DFT results

| Crystal | Symmetry | Case | Functional | Density of states within about 0.4 eV of the Fermi energy [states/eV per atom] |
|---|---|---|---|---|
| InB2As3 | P-3m1, no. 164 | at 4.5 GPa | PBE+D3(BJ) | 0.355 |